DFT results

CsLiTeCl6 (No. 149), Cl_i^×, 27-atom supercell by LC-ωPBE (remark: doubtful: the run may have ended in a false, metastable or unconverged electronic or spin state) => computed largest gap near E_F 3.962 eV, computed gap between the highest occupied and lowest unoccupied levels 0.000 eV, total magnetic moment per cell 0.000 μ_B, highest spin magnetic moment among all atomic sites 0.000 μ_B
MoReS4 (No. 6), two-dimensional (2D) nanosheet, 2 ML by r2SCAN+D3(BJ)-ATM => hole effective mass m_h* harmonically averaged over directions 0.861 m0